| Compound | Symmetry | Case | Functional | Remark | Result |
|---|---|---|---|---|---|
| SiC | P6<sub>3</sub>mc, No. 186 | substitutional S on the Si site at the (5,3) triple Shockley stacking fault on the (0001) plane, 4H polytype, Zhdanov numbers counted towards the Si face, charge 0 | HSE06 on r2SCAN geometries (VASP) | not checked against measurements; a lower structure may be missing | segregation energy E<sub>seg</sub> from a cubic site in the bulk to the site nearest the stacking-fault plane (negative values indicate attraction) -0.099 eV |
| Ru | P6<sub>3</sub>/mmc, No. 194 | Ag substituting for Ru at the unstable stacking fault for 1/3[1-100] slip on (0001) | RPBE on r2SCAN geometries | not checked against measurements; the reference site may not be converged | segregation energy at the site closest to the fault plane (negative = bound) -0.697 eV |